Simulation summary

Task: estimate the DFT-PBEsol result for a neutral O monovacancy (VO) (next to 1 Nb and 1 Ti) in K₃TiNb₂O₉ (P3̄m1, no. 164) (30-atom host supercell, chemical potentials taken from the elemental phases).
Answer: defect formation energy -0.14 eV

Q: What does hybrid DFT (HSE06) give for a neutral Ag monovacancy (VAg) (next to 12 Ag) in Au₃Ag₅In₄ (P3m1, no. 156) (48-atom host supercell, chemical potentials taken from the elemental phases) (remark: doubtful: it includes the strain energy of another functional's geometry)?
A: The defect formation energy is 0.93 eV.

Q: What does BEEF-vdW give for a neutral Ta-on-Al antisite in TiTa5Al2C4 (P-3m1) (48-atom cell, from the pure elements) (remark: doubtful: it includes the strain energy of another functional's geometry)?
A: The defect formation energy is 1.39 eV.

Q: What does r2SCAN+D3(BJ)-ATM+SOC give for a neutral Hg monovacancy (VHg) in HgZn₂STe₂ (P3m1, no. 156) (24-atom host supercell, chemical potentials taken from the elemental phases) (remark: doubtful: it includes the strain energy of another functional's geometry)?
A: The defect formation energy is 0.85 eV.